Simulation summary

Calculations on an interstitial Ta atom in gamma-indium(II) selenide (R3m, rhombohedral) (at the chemical-potential limit giving the lowest formation energy, Δμ(Ta) = -0.36 eV (elemental reference)) with r2SCAN+rVV10 with HSE06 band edges (remark: a lower state may be missing; an unsure finite-size correction; not checked against measurements) yield a formation energy E$_f$ of the defect with charge +4 for a Fermi level at the top of the valence band of 2.46 eV and a formation energy E$_f$ of the defect with charge +3 for a Fermi level at the top of the valence band of 1.85 eV.
Calculations on an interstitial Ru atom in zinc-blende indium monophosphide (at the chemical-potential limit giving the lowest formation energy, Δμ(Ru) = -0.78 eV (elemental reference)) with r2SCAN+rVV10 with HSE06 band edges (remark: a lower state may be missing; not checked against measurements) yield a formation energy E$_f$ of the defect with charge +2 for a Fermi level at the top of the valence band of 2.88 eV, a formation energy E$_f$ of the defect with charge +1 for a Fermi level at the top of the valence band of 3.10 eV, a formation energy E$_f$ of the defect with charge 0 for a Fermi level at the top of the valence band of 3.92 eV, a formation energy E$_f$ of the defect with charge -1 for a Fermi level at the top of the valence band of 5.53 eV, a formation energy E$_f$ of the defect with charge -2 for a Fermi level at the top of the valence band of 7.52 eV and a defect formation energy E^f for a mid-gap Fermi level of 3.80 eV.
With r2SCAN+rVV10 with HSE06 band edges, we obtain for interstitial Ti in trigonal Te (P3121) (in the growth that favours it most, with chemical potentials relative to the elements of -2.5 eV for Ti) (remark: an unsure finite-size correction; a lower state may be missing; not checked against measurements) a formation energy E$_f$ of the defect with charge +3 for a Fermi level at the top of the valence band of 1.56 eV, a formation energy E$_f$ of the defect with charge +2 for a Fermi level at the top of the valence band of 1.61 eV, a formation energy E$_f$ of the defect with charge +1 for a Fermi level at the top of the valence band of 1.89 eV and a defect formation energy E^f for a mid-gap Fermi level of 2.20 eV.
With r2SCAN+rVV10 with HSE06 band edges, we obtain for a La-on-Ge substitution in α-germanium(II) selenide (under the most favourable growth conditions for the dopant, Δμ_La = -5.33 eV and Δμ_Ge = 0 eV relative to the elemental phases) (remark: not converged with the cell's size; not checked against measurements) a formation energy E$_f$ of the defect with charge +1 for a Fermi level at the top of the valence band of 0.33 eV and a defect formation energy E^f for a mid-gap Fermi level of 1.01 eV.